1. ZnInGaO4 (R3m), Er on Ga's site, ordered model, neutral: PBEsol distance between Er and its 3 nearest O neighbours 2.09 Å, radial force constant kr between Er and each of its 3 nearest O neighbours 11.6 eV/Å², 4th shortest Er–O interatomic distance 2.16 Å, Er–O stretching force constant for the 4th nearest O atom 6.5 eV/Å², 5th shortest Er–O interatomic distance 2.17 Å, Er–O stretching force constant for the 5th nearest O atom 6.4 eV/Å²